Relaxed structures from a DFT study of an O vacancy near the interface of monoclinic ZrO2(001) on amorphous SiO2

They can include metastable forms and reference structures, such as a clean host or a free molecule. Learned potentials proposed many of the starting structures, and made any amorphous part.

A periodic cell (O177Si39Zr50, charge -1, net moment 1 μB), relaxed in r2SCAN:
266
Lattice="11.5549 0 0 0.1303 11.6515 0 0 0 26.6745" pbc="T T T"
O 10.612 1.86 0.105
O 0.56 4.101 0.066
O 2.926 8.748 0.116
O 7.996 8.906 0.105
O 3.483 11.424 0.075
O 1.209 6.892 0.163
O 6.184 4.157 0.302
O 2.811 2.309 0.487
O 0.602 9.45 0.481
O 9.742 5.367 0.553
O 7.5 0.203 0.679
Zr 5.719 11.426 0.664
Zr 10.079 9.084 0.988
Zr 3.255 6.732 1.134
Zr 7.789 4.592 1.226
Zr 0.814 2.265 1.26
Zr 9.183 0.813 1.407
Zr 4.787 3.183 1.409
Zr 0.19 5.641 1.587
Zr 2.442 10.193 1.569
Zr 6.862 7.943 1.663
O 1.227 0.34 1.812
O 8.367 2.725 1.809
O 5.779 9.682 1.786
O 3.745 4.894 1.889
O 10.782 7.461 2.044
O 5.522 1.444 2.395
O 10.197 10.785 2.416
O 0.945 3.807 2.586
O 7.855 6.18 2.585
O 3.266 8.456 2.629
O 8.673 8.711 2.72
O 10.907 1.767 2.771
O 6.345 4.035 2.85
O 3.915 11.052 2.8
O 1.773 6.336 2.881
O 8.213 0.569 3.317
O 3.528 2.816 3.266
O 10.462 5.176 3.289
O 1.224 9.823 3.284
O 5.875 7.572 3.454
Zr 0.216 0.005 3.689
Zr 7.217 2.316 3.705
Zr 9.59 7.029 3.732
Zr 4.88 9.392 3.742
Zr 2.677 4.615 3.77
Zr 4.022 1.039 4.057
Zr 8.748 10.372 4.09
Zr 10.953 3.397 4.177
Zr 6.383 5.706 4.207
Zr 1.795 8.02 4.175
O 1.96 0.751 4.476
O 6.716 10.087 4.451
O 8.94 3.063 4.55
O 4.38 5.363 4.582
O 11.338 7.593 4.639
O 5.913 1.319 5.075
O 10.626 10.629 5.08
O 1.313 3.647 5.163
O 8.291 5.97 5.193
O 3.689 8.296 5.215
O 11.247 1.464 5.389
O 6.673 3.797 5.44
O 9.035 8.447 5.412
O 4.431 10.789 5.385
O 2.103 6.106 5.491
O 3.623 2.075 5.954
O 10.585 4.42 6.024
O 1.378 9.075 5.969
O 8.346 11.389 5.951
O 6.009 6.671 6.09
Zr 1.606 1.734 6.338
Zr 6.343 11.036 6.324
Zr 8.558 4.083 6.403
Zr 3.971 6.393 6.445
Zr 10.945 8.677 6.392
Zr 9.977 0.404 6.734
Zr 5.363 2.757 6.754
Zr 0.785 5.095 6.835
Zr 7.772 7.392 6.826
Zr 3.15 9.722 6.784
O 2.195 11.537 7.123
O 9.062 2.247 7.2
O 4.439 4.569 7.238
O 6.791 9.193 7.157
O 11.432 6.909 7.317
O 6.253 1.05 7.707
O 10.963 10.364 7.697
O 1.662 3.382 7.784
O 8.642 5.698 7.848
O 4.034 8.023 7.838
O 0.112 1.284 8.015
O 4.838 10.591 7.993
O 7.089 3.64 8.063
O 2.482 5.951 8.123
O 9.439 8.247 8.097
O 8.869 0.067 8.564
O 4.297 2.431 8.602
O 2.009 9.356 8.563
O 11.226 4.734 8.703
O 6.702 7.075 8.752
Zr 1.107 11.193 8.946
Zr 7.982 1.879 8.967
Zr 5.72 8.873 9.008
Zr 3.354 4.231 9.053
Zr 10.32 6.564 9.146
Zr 4.74 0.593 9.337
Zr 0.162 2.91 9.432
Zr 9.454 9.913 9.399
Zr 7.159 5.243 9.494
Zr 2.516 7.614 9.511
O 2.736 0.212 9.764
O 7.463 9.584 9.807
O 9.719 2.421 9.973
O 5.147 4.909 9.961
O 0.54 7.151 10.01
O 6.631 0.839 10.32
O 11.332 10.201 10.271
O 2.026 3.186 10.387
O 9.015 5.43 10.501
O 4.443 7.793 10.475
O 0.471 0.982 10.625
O 7.403 3.308 10.612
O 5.193 10.301 10.593
O 2.86 5.626 10.721
O 9.771 7.972 10.817
O 4.348 1.632 11.147
O 2.116 8.946 11.179
O 9.027 11.063 11.197
O 11.334 3.903 11.345
Zr 2.328 1.206 11.617
O 6.75 6.179 11.627
Zr 9.285 3.653 11.681
Zr 4.746 5.965 11.722
Zr 7.119 10.538 11.686
Zr 0.114 8.337 11.788
Zr 6.172 2.215 11.857
Zr 10.815 11.643 11.905
Zr 3.868 9.547 11.975
Zr 1.565 4.626 12.108
Zr 8.485 7.087 12.459
O 7.605 8.832 12.468
O 3.068 11.245 12.464
O 5.028 3.862 12.592
O 1.478 6.956 12.645
O 11.053 9.93 12.784
O 9.694 1.663 12.93
O 2.557 2.907 12.949
O 7.253 0.686 12.973
O 7.658 3.1 13.143
O 4.012 7.805 13.115
O 0.692 0.643 13.234
O 9.441 4.969 13.197
O 5.513 10.599 13.175
O 10.575 7.124 13.275
O 3.306 5.466 13.37
Si 4.022 3.091 13.629
O 4.774 1.581 13.709
Si 8.285 1.726 13.741
O 0.487 4.842 13.74
Si 2.724 6.955 13.671
Si 10.68 5.636 14.021
Si 5.046 0.034 14.323
O 1.578 9.887 14.336
O 8.166 7.003 14.467
Si 0.831 11.365 14.543
O 3.93 3.565 15.127
O 3.952 11.073 15.149
O 10.877 11.119 15.139
O 2.273 7.465 15.152
O 8.205 1.694 15.369
O 6.135 0.251 15.489
O 10.504 5.443 15.623
Si 1.592 8.864 15.613
O 9.033 9.214 15.647
O 1.536 0.38 15.786
Si 8.323 7.751 15.868
O 11.599 8.74 16.052
Si 10.427 9.878 16.092
Si 6.893 1.393 16.323
Si 2.923 11.179 16.371
O 5.997 2.745 16.545
O 6.867 7.92 16.532
Si 4.607 3.602 16.575
O 2.447 9.661 16.755
O 4.778 5.173 16.902
Si 10.37 5.934 17.15
O 9.158 6.998 17.071
O 3.441 0.298 17.623
O 3.497 2.966 17.554
O 0.193 6.636 17.631
O 10.304 10.458 17.581
O 4.639 7.757 17.722
O 7.226 0.776 17.781
Si 6.145 8.378 17.884
Si 4.232 6.208 18.03
O 6.372 9.97 17.978
O 2.65 6.084 18.242
O 10.126 4.765 18.287
Si 3.078 1.674 18.41
O 1.5 1.664 18.725
Si 7.078 11.175 18.801
Si 1.217 6.471 18.861
Si 10.131 10.725 19.151
O 6.692 7.761 19.296
O 4.998 5.738 19.371
O 10.783 0.434 19.53
O 8.529 10.804 19.451
O 3.991 1.741 19.722
O 1.331 7.848 19.682
Si 10.814 4.451 19.753
O 0.64 5.304 19.826
Si 0.385 1.5 19.895
O 11.172 2.906 20.012
O 10.843 9.529 19.988
O 5.991 11.498 19.953
Si 6.184 6.49 20.161
O 7.426 5.494 20.372
Si 0.741 9.06 20.549
O 1.833 10.272 20.492
Si 4.843 0.825 20.736
O 9.848 4.866 20.982
O 1.192 1.05 21.247
O 5.846 1.795 21.531
O 3.695 0.035 21.603
Si 8.379 5.044 21.602
O 5.535 6.879 21.602
Si 2.218 11.383 21.631
O 5.25 4.264 22.094
O 0.58 8.622 22.102
O 7.778 3.635 22.197
Si 6.271 3.05 22.437
Si 5.106 5.766 22.706
O 8.377 6.24 22.714
O 1.74 10.756 23.063
O 3.64 5.94 23.302
Si 0.782 9.475 23.465
O 6.104 2.468 23.944
O 6.125 5.87 23.953
Si 7.518 6.653 24.047
O 10.904 9.94 24.018
O 7.249 8.221 24.292
O 10.227 0.73 24.4
O 11.417 3.006 24.47
O 1.787 4.773 24.503
O 8.398 10.486 24.539
O 3.566 1.437 24.633
O 1.411 8.553 24.627
Si 3.315 5.216 24.734
O 10.851 5.531 24.835
Si 9.914 10.882 24.869
Si 4.858 2.416 24.962
O 4.209 3.884 24.974
Si 0.388 4.39 25.142
Si 11.22 1.632 25.267
O 8.292 6.037 25.324
Si 7.387 9.48 25.334
O 1.153 1.04 25.698
O 6.04 10.275 25.704
Si 9.814 6.252 25.849
Si 2.781 1.097 26.021
O 3.635 6.168 25.952
O 10.227 7.78 26.057
Si 1.435 8.381 26.233
O 5.282 1.803 26.412
O 10.053 10.869 26.483

A periodic cell (O177Si39Zr50, charge +2), relaxed in HSE06:
266
Lattice="11.5549 0 0 0.1303 11.6515 0 0 0 26.6745" pbc="T T T"
O 10.654 1.866 0.147
O 2.92 8.73 0.143
O 8.009 8.849 0.065
O 3.536 11.461 0.127
O 0.543 4.156 0.171
O 1.258 6.848 0.262
O 6.252 4.329 0.408
O 9.723 5.375 0.525
O 0.623 9.412 0.502
O 2.831 2.334 0.568
Zr 5.783 11.504 0.646
O 7.541 0.225 0.682
Zr 10.167 9.106 0.967
Zr 3.134 6.806 1.218
Zr 0.828 2.249 1.305
Zr 7.887 4.493 1.302
Zr 9.233 0.779 1.437
Zr 4.805 3.235 1.448
Zr 2.453 10.223 1.587
Zr 11.579 5.59 1.666
O 1.239 0.323 1.831
O 8.393 2.668 1.837
Zr 7.061 8.129 1.76
O 5.893 9.718 1.823
O 3.73 4.988 1.885
O 10.706 7.425 2.068
O 5.496 1.466 2.394
O 7.792 6.237 2.444
O 10.207 10.747 2.436
O 0.877 3.814 2.631
O 3.253 8.413 2.601
O 8.645 8.737 2.746
O 10.925 1.723 2.788
O 1.707 6.3 2.797
O 3.93 10.996 2.829
O 6.387 4.009 2.882
O 3.543 2.861 3.247
O 10.345 5.132 3.244
O 5.738 7.495 3.201
O 8.205 0.543 3.312
O 1.257 9.817 3.29
Zr 0.363 11.645 3.729
Zr 7.212 2.284 3.756
Zr 2.644 4.613 3.793
Zr 9.582 7.007 3.804
Zr 4.875 9.387 3.77
Zr 4.01 1.054 4.069
Zr 10.944 3.338 4.243
Zr 6.335 5.704 4.193
Zr 1.759 8.018 4.213
Zr 8.743 10.416 4.168
O 1.965 0.767 4.456
O 6.715 9.99 4.467
O 8.934 3.025 4.557
O 4.361 5.343 4.565
O 11.323 7.557 4.628
O 5.897 1.311 5.059
O 8.239 5.978 5.115
O 10.618 10.655 5.091
O 1.307 3.654 5.168
O 3.654 8.322 5.171
O 11.264 1.474 5.391
O 6.672 3.796 5.435
O 2.098 6.114 5.434
O 9.055 8.43 5.403
O 4.447 10.783 5.375
O 3.622 2.074 5.92
O 1.356 9.053 5.945
O 8.325 11.399 5.94
O 10.564 4.438 5.976
O 5.975 6.738 5.977
Zr 1.617 1.729 6.366
Zr 8.539 4.064 6.415
Zr 3.953 6.385 6.441
Zr 10.929 8.665 6.434
Zr 6.318 11.022 6.355
Zr 9.973 0.41 6.78
Zr 5.353 2.762 6.773
Zr 7.737 7.397 6.834
Zr 3.135 9.724 6.801
Zr 0.769 5.089 6.858
O 2.179 11.527 7.088
O 9.057 2.247 7.187
O 4.447 4.585 7.212
O 6.794 9.199 7.152
O 11.424 6.905 7.294
O 6.221 1.036 7.684
O 10.943 10.346 7.684
O 1.644 3.367 7.762
O 8.605 5.698 7.782
O 4.013 8.013 7.792
O 0.107 1.262 7.999
O 7.085 3.619 8.043
O 4.827 10.573 7.972
O 2.47 5.931 8.075
O 9.428 8.231 8.074
O 8.862 0.062 8.544
O 2.004 9.36 8.531
O 4.287 2.441 8.566
O 11.218 4.726 8.649
O 6.673 7.063 8.68
Zr 7.972 1.875 8.976
Zr 3.347 4.236 9.048
Zr 5.708 8.868 9.009
Zr 1.099 11.19 8.953
Zr 10.304 6.556 9.146
Zr 4.718 0.597 9.339
Zr 0.146 2.908 9.441
Zr 9.435 9.898 9.418
Zr 7.141 5.239 9.492
Zr 2.497 7.609 9.513
O 2.716 0.241 9.712
O 7.443 9.575 9.787
O 9.705 2.421 9.933
O 5.135 4.905 9.928
O 0.525 7.136 9.976
O 11.32 10.222 10.239
O 6.613 0.854 10.293
O 2.015 3.208 10.356
O 9.009 5.399 10.414
O 4.436 7.803 10.422
O 0.468 0.987 10.612
O 7.397 3.306 10.582
O 5.182 10.302 10.564
O 2.862 5.638 10.68
O 9.771 7.965 10.774
O 4.334 1.633 11.102
O 2.114 8.904 11.138
O 9.021 11.039 11.175
O 11.319 3.896 11.292
Zr 2.321 1.211 11.606
O 6.744 6.181 11.562
Zr 9.271 3.643 11.657
Zr 4.738 5.954 11.699
Zr 7.105 10.543 11.675
Zr 6.156 2.218 11.845
Zr 0.098 8.309 11.776
Zr 3.866 9.537 11.947
Zr 10.817 11.627 11.9
Zr 1.553 4.628 12.092
O 7.576 8.841 12.439
O 3.03 11.219 12.365
O 5.022 3.877 12.546
Zr 8.446 7.102 12.496
O 1.46 6.927 12.617
O 11.057 9.904 12.731
O 7.237 0.69 12.927
O 9.675 1.654 12.876
O 2.558 2.915 12.912
O 4.007 7.761 13.033
O 7.658 3.089 13.09
O 9.404 4.986 13.133
O 5.48 10.621 13.133
O 0.677 0.615 13.216
O 10.542 7.116 13.239
O 3.287 5.444 13.319
O 4.782 1.61 13.645
Si 4.019 3.122 13.607
Si 2.718 6.938 13.633
Si 8.277 1.718 13.711
O 0.439 4.821 13.671
Si 10.645 5.623 13.986
Si 5.04 0.065 14.29
O 1.581 9.882 14.304
O 8.118 7.008 14.454
Si 0.814 11.344 14.538
O 3.951 3.584 15.104
O 2.3 7.469 15.102
O 10.859 11.068 15.107
O 3.914 11.167 15.093
O 8.195 1.696 15.328
O 6.133 0.267 15.442
O 10.48 5.415 15.577
Si 1.627 8.866 15.586
O 9.072 9.142 15.651
O 1.492 0.359 15.787
Si 8.302 7.72 15.886
O 11.648 8.73 16.05
Si 10.449 9.836 16.095
Si 6.89 1.398 16.301
Si 2.915 11.198 16.347
O 5.997 2.747 16.52
O 6.859 7.951 16.541
Si 4.608 3.603 16.57
O 2.506 9.658 16.701
O 4.768 5.166 16.922
Si 10.338 5.864 17.123
O 9.102 6.897 17.051
O 3.494 2.951 17.526
O 3.42 0.303 17.607
O 0.142 6.59 17.609
O 10.322 10.413 17.579
O 7.218 0.766 17.746
O 4.619 7.752 17.703
Si 6.11 8.394 17.886
Si 4.196 6.213 18.026
O 6.325 9.985 17.996
O 10.118 4.676 18.241
O 2.611 6.096 18.21
Si 3.069 1.675 18.401
O 1.498 1.668 18.737
Si 1.171 6.436 18.837
Si 7.07 11.185 18.788
Si 10.124 10.707 19.139
O 6.647 7.778 19.3
O 4.929 5.771 19.395
O 8.523 10.8 19.419
O 10.784 0.411 19.504
O 3.985 1.738 19.712
Si 10.795 4.396 19.717
O 1.253 7.797 19.686
O 0.614 5.253 19.79
Si 0.377 1.471 19.891
O 11.155 2.867 20.043
O 10.813 9.525 20.015
O 6.026 11.549 19.966
Si 6.13 6.515 20.157
O 7.362 5.51 20.371
O 1.824 10.199 20.508
Si 0.701 9.019 20.552
Si 4.828 0.827 20.731
O 9.804 4.842 20.921
O 1.174 0.986 21.243
O 3.686 0.005 21.58
O 5.768 1.809 21.596
Si 8.353 5.047 21.55
O 5.505 6.902 21.618
Si 2.217 11.332 21.609
O 0.54 8.591 22.12
O 7.732 3.663 22.185
O 5.192 4.292 22.163
Si 6.234 3.079 22.442
Si 5.106 5.806 22.732
O 8.404 6.25 22.673
O 1.766 10.708 23.069
O 3.689 6.011 23.443
Si 0.795 9.447 23.457
O 6.109 2.545 23.983
O 6.163 5.917 23.956
Si 7.552 6.703 23.974
O 10.946 9.945 24.077
O 7.266 8.275 24.24
O 10.289 0.758 24.445
O 11.544 3.037 24.549
O 1.397 8.503 24.646
O 8.433 10.531 24.566
O 3.607 1.525 24.718
O 1.886 4.885 24.738
Si 3.426 5.32 24.883
O 10.899 5.535 24.866
Si 9.957 10.91 24.875
Si 4.898 2.5 25.019
O 4.275 3.971 25.186
Si 0.457 4.432 25.224
Si 11.282 1.656 25.306
O 8.322 6.158 25.295
Si 7.408 9.505 25.292
O 6.081 10.293 25.745
O 1.197 1.061 25.785
Si 9.834 6.276 25.817
Si 2.824 1.141 26.082
O 3.778 6.299 26.104
O 10.321 7.771 26.104
Si 1.435 8.345 26.233
O 5.347 1.892 26.479
O 10.07 10.868 26.506

A periodic cell (O177Si39Zr50, charge +1, net moment 1 μB), relaxed in HSE06:
266
Lattice="11.5549 0 0 0.1303 11.6515 0 0 0 26.6745" pbc="T T T"
O 10.636 1.867 0.147
O 0.55 4.151 0.141
O 2.921 8.745 0.142
O 8.011 8.877 0.095
O 3.52 11.454 0.119
O 1.279 6.839 0.263
O 6.252 4.241 0.372
O 9.733 5.369 0.549
O 0.609 9.399 0.526
O 2.824 2.329 0.553
Zr 5.772 11.5 0.637
O 7.53 0.247 0.67
Zr 10.105 9.087 0.988
Zr 3.309 6.816 1.166
Zr 0.822 2.257 1.292
Zr 7.862 4.511 1.295
Zr 9.219 0.788 1.435
Zr 4.809 3.22 1.435
Zr 0.092 5.623 1.645
Zr 2.443 10.214 1.588
Zr 6.9 8.085 1.724
O 1.228 0.332 1.827
O 8.396 2.691 1.842
O 5.862 9.75 1.844
O 3.747 4.966 1.856
O 10.742 7.426 2.058
O 5.504 1.467 2.39
O 10.199 10.766 2.436
O 7.78 6.221 2.483
O 0.905 3.827 2.61
O 3.273 8.446 2.62
O 8.663 8.713 2.719
O 10.927 1.748 2.786
O 1.77 6.319 2.796
O 3.906 11.032 2.835
O 6.378 4.017 2.876
O 8.206 0.554 3.311
O 3.55 2.868 3.252
O 10.393 5.159 3.251
O 1.255 9.829 3.3
O 5.834 7.59 3.389
Zr 0.226 0.006 3.717
Zr 7.218 2.296 3.743
Zr 2.658 4.632 3.774
Zr 9.572 7.029 3.763
Zr 4.866 9.425 3.788
Zr 4.007 1.067 4.063
Zr 8.743 10.394 4.131
Zr 10.948 3.37 4.217
Zr 6.36 5.714 4.2
Zr 1.771 8.022 4.19
O 1.959 0.784 4.457
O 4.369 5.383 4.547
O 6.714 10.063 4.47
O 8.938 3.049 4.55
O 11.324 7.587 4.613
O 5.898 1.33 5.061
O 8.261 5.985 5.135
O 10.618 10.654 5.08
O 1.309 3.667 5.156
O 3.657 8.331 5.19
O 11.259 1.479 5.387
O 6.676 3.805 5.434
O 2.1 6.119 5.437
O 9.047 8.443 5.396
O 4.441 10.801 5.389
O 3.62 2.08 5.929
O 1.363 9.055 5.949
O 8.338 11.399 5.938
O 10.574 4.433 5.987
O 5.992 6.694 6.035
Zr 6.336 11.036 6.343
Zr 1.612 1.74 6.35
Zr 8.548 4.077 6.405
Zr 3.96 6.397 6.432
Zr 10.936 8.675 6.407
Zr 9.973 0.414 6.754
Zr 5.356 2.769 6.759
Zr 0.775 5.099 6.84
Zr 7.75 7.401 6.827
Zr 3.135 9.732 6.796
O 6.791 9.199 7.143
O 2.175 11.535 7.086
O 9.054 2.252 7.18
O 4.431 4.581 7.2
O 11.42 6.909 7.284
O 6.233 1.052 7.684
O 10.949 10.36 7.676
O 1.649 3.381 7.758
O 8.619 5.705 7.796
O 4.019 8.023 7.801
O 0.112 1.278 7.997
O 7.09 3.635 8.04
O 4.836 10.585 7.974
O 2.476 5.946 8.075
O 9.437 8.243 8.072
O 8.869 0.072 8.542
O 2.011 9.371 8.537
O 4.297 2.448 8.57
O 11.227 4.737 8.655
O 6.695 7.078 8.701
Zr 1.1 11.201 8.938
Zr 7.977 1.884 8.96
Zr 3.349 4.24 9.033
Zr 5.715 8.875 8.997
Zr 10.311 6.563 9.132
Zr 4.727 0.603 9.326
Zr 0.152 2.917 9.427
Zr 9.444 9.912 9.398
Zr 7.15 5.247 9.481
Zr 2.505 7.617 9.499
O 2.723 0.246 9.709
O 7.453 9.589 9.779
O 9.711 2.433 9.929
O 5.141 4.918 9.919
O 0.532 7.151 9.966
O 11.324 10.224 10.233
O 6.621 0.855 10.288
O 2.02 3.208 10.352
O 9.013 5.411 10.429
O 4.44 7.805 10.425
O 0.473 0.99 10.607
O 7.401 3.31 10.577
O 5.191 10.302 10.562
O 2.864 5.637 10.674
O 9.777 7.964 10.778
O 4.342 1.631 11.102
O 2.118 8.911 11.139
O 9.028 11.043 11.173
O 11.326 3.901 11.293
Zr 2.33 1.211 11.591
Zr 9.279 3.65 11.647
O 6.748 6.184 11.571
Zr 4.744 5.961 11.685
Zr 7.115 10.541 11.664
Zr 6.165 2.219 11.834
Zr 0.105 8.313 11.765
Zr 3.869 9.539 11.938
Zr 10.823 11.628 11.889
Zr 1.561 4.627 12.08
O 7.59 8.838 12.432
O 3.039 11.224 12.369
O 5.029 3.874 12.54
Zr 8.462 7.1 12.475
O 1.466 6.929 12.608
O 11.067 9.909 12.73
O 7.241 0.689 12.924
O 9.682 1.65 12.875
O 2.564 2.913 12.906
O 4.009 7.772 13.036
O 7.664 3.09 13.085
O 9.418 4.979 13.139
O 5.489 10.614 13.13
O 0.678 0.614 13.216
O 10.555 7.114 13.238
O 3.297 5.448 13.31
O 4.788 1.606 13.645
Si 4.025 3.117 13.595
Si 2.723 6.939 13.623
Si 8.282 1.718 13.702
O 0.458 4.824 13.673
Si 10.66 5.622 13.983
Si 5.045 0.06 14.281
O 1.583 9.876 14.302
O 8.14 7.007 14.447
Si 0.815 11.337 14.53
O 3.956 3.58 15.094
O 2.3 7.46 15.097
O 10.864 11.062 15.113
O 3.92 11.161 15.09
O 8.196 1.695 15.323
O 6.136 0.258 15.438
O 10.5 5.413 15.579
Si 1.629 8.857 15.58
O 9.073 9.145 15.664
O 1.495 0.35 15.782
Si 8.317 7.712 15.878
O 11.651 8.721 16.05
Si 10.456 9.832 16.1
Si 6.892 1.391 16.293
Si 2.918 11.188 16.339
O 5.996 2.738 16.519
O 6.87 7.925 16.536
Si 4.606 3.592 16.56
O 2.51 9.648 16.695
O 4.762 5.155 16.917
O 9.122 6.897 17.049
Si 10.356 5.862 17.124
O 3.491 2.936 17.514
O 3.417 0.288 17.605
O 0.163 6.582 17.613
O 10.341 10.407 17.587
O 7.223 0.757 17.739
O 4.634 7.74 17.707
Si 6.129 8.376 17.881
Si 4.212 6.201 18.03
O 6.346 9.967 17.985
O 2.629 6.09 18.238
O 10.129 4.681 18.251
Si 3.07 1.663 18.396
O 1.501 1.66 18.739
Si 7.077 11.174 18.78
Si 1.183 6.434 18.85
Si 10.132 10.702 19.146
O 6.671 7.763 19.294
O 4.966 5.748 19.383
O 8.529 10.797 19.416
O 10.788 0.409 19.512
O 3.992 1.728 19.702
Si 10.802 4.397 19.73
O 1.256 7.798 19.695
O 0.622 5.252 19.802
Si 0.384 1.467 19.898
O 6.021 11.528 19.95
O 11.164 2.865 20.043
O 10.817 9.521 20.027
Si 6.156 6.501 20.157
O 7.391 5.503 20.382
O 1.827 10.198 20.514
Si 0.706 9.016 20.569
Si 4.835 0.816 20.722
O 9.819 4.838 20.941
O 1.182 0.984 21.247
O 3.692 0.002 21.576
O 5.79 1.795 21.569
Si 8.365 5.034 21.577
O 5.515 6.892 21.605
Si 2.222 11.327 21.621
O 5.222 4.279 22.129
O 0.551 8.587 22.133
O 7.75 3.637 22.188
Si 6.246 3.059 22.434
Si 5.105 5.788 22.711
O 8.396 6.224 22.708
O 1.771 10.701 23.075
O 3.659 5.967 23.361
Si 0.797 9.44 23.48
O 6.092 2.514 23.964
O 6.136 5.907 23.952
Si 7.534 6.677 24.012
O 10.942 9.944 24.072
O 7.267 8.25 24.27
O 10.266 0.742 24.447
O 11.479 3.026 24.534
O 1.833 4.832 24.63
O 8.428 10.505 24.567
O 3.579 1.496 24.695
O 1.391 8.503 24.668
Si 3.365 5.279 24.802
O 10.868 5.533 24.864
Si 9.947 10.892 24.889
Si 4.87 2.475 24.993
O 4.239 3.946 25.109
Si 0.421 4.419 25.198
Si 11.253 1.648 25.307
O 8.296 6.112 25.328
Si 7.408 9.487 25.32
O 6.077 10.288 25.743
O 1.179 1.071 25.777
Si 9.815 6.263 25.841
O 3.696 6.265 26.005
Si 2.809 1.13 26.074
O 10.287 7.764 26.106
Si 1.431 8.334 26.264
O 5.312 1.865 26.451
O 10.066 10.861 26.514
